First-principles data

compound & space group & lab value & method & remark & formation energy [eV per atom] \\
\hline
Ru2NiAl4 & R-3m & - & DFT (PBEsol) & - & -0.5 \\
PbPd$_2$ & P6$_3$/mmc, No. 194 & - & hybrid DFT (HSE06) & doubtful: it includes the strain energy of another functional's geometry & -0.4 \\
SnPb$_2$Si$_3$C$_6$ & P1, No. 1 & - & PBEsol+D3(BJ) & doubtful: it includes the strain energy of another functional's geometry & 0.8 \\
HfRe$_3$S$_4$Te$_4$ & R3m, No. 160 & - & hybrid DFT (HSE06) & doubtful: it includes the strain energy of another functional's geometry & -0.6 \\
CoIr$_4$Hf$_5$ & P4/mmm, No. 123 & - & BLYP & not the ground state; doubtful: it includes the strain energy of another functional's geometry & -0.8 \\
Al$_4$Pd$_5$Hf & P4/mmm, No. 123 & - & PET-OMat-S (machine-learned potential) & - & -0.8 \\
InTeBr & C2/m, No. 12 & - & rMS-RPBEl & doubtful: it includes the strain energy of another functional's geometry & -0.5 \\
germanium telluride & Pmma, No. 51 & GeTe (R3m): formation enthalpy -33.5 kJ/mol & rev-vdW-DF2 & - & 0.1 \\